Simulation summary

[HSE12] PtPd4Bi, (010) surface slab, ~8 Å thick, indexed on the ordered crystal's axes: calculated energy gap = 0.0 eV
[HSE] V6Mo2Mn (#12), (001) facet, film thickness 12.6 Å: calculated energy gap = 0.0 eV